Calculated properties

| Formula | Case | Method | Remark | Result |
|---|---|---|---|---|
| H-covered Si(001)-(2×1) with rebonded SB step edges, apart from the reacting sites | reaction SiHCl3(g) → SiCl3* + H* (dissociative adsorption) at the two atoms of the upper terrace's last dimer (bare Si and bare Si), 4.73 nm² surface cell | transition-state theory on HSE06-D3(BJ)//r2SCAN+rVV10 | r2SCAN+rVV10 missed its lab check on barriers | log10 of the rate constant of crossing the barrier in s⁻¹ (from the adsorbed state, 800 °C) 9.9; log10 of the rate constant of crossing the barrier in s⁻¹ (from the adsorbed state, 1000 °C) 10.2 |
| amorphous SiO2 with 4.1 OH per nm² | etch step (*O)SiF3 + HF(g) + HF(g) → *OH + HF(g) + SiF4(g) (HF breaking the last Si-O back bond, with a second HF as the proton's relay; once the site has reacted with 1 HF), at a site where one Si atom starts bonded to F at 1.56, F at 1.57, F at 1.57, O at 1.59 Å, 1.45 nm² cell | transition-state theory on r2SCAN+rVV10 | this method missed its lab check on barriers; one patch of a glass that a learned potential made; one site of one small amorphous model; the surface is metastable, as it has a lower form | log10 of the rate constant of crossing the barrier in s⁻¹ (from the adsorbed state, 25 °C) -8.3; log10 of the rate constant of crossing the barrier in s⁻¹ (from the adsorbed state, 250 °C) 0.4; log10 of the rate constant of crossing the barrier in s⁻¹ (from the adsorbed state, 600 °C) 5.0 |
| H-covered Si(001)-2×1 | reaction GeH3SiH3(g) + H* → GeH3* + SiH4(g) (exchange with a surface group; the molecule's Ge atom gives one of its own H atoms to the leaving group, and takes the surface's) at a surface Ge atom next to Ge, 2.36 nm² cell | transition-state theory on HSE06-D3(BJ)//r2SCAN+rVV10 with a CCSD(T) cluster correction | not checked against measurements | log10 of the rate constant of crossing the barrier in s⁻¹ (from the adsorbed state, 800 °C) 5.5; log10 of the rate constant of crossing the barrier in s⁻¹ (from the adsorbed state, 1000 °C) 6.8 |